DFT results

| crystal | space group | case | functional | remark | hole mass (harmonic mean over directions) [m_e] |
|---|---|---|---|---|---|
| SiGeO4 | I-4, tetragonal | 1 + 1 superlattice | LAK | doubtful | 5.418 |